{"compound": "Ca2LuGeN", "space_group": "P4/mmm", "method": "MVS", "mean density of states in a window of roughly ±0.4 eV centred on E_F [states/eV per atom]": 0.036}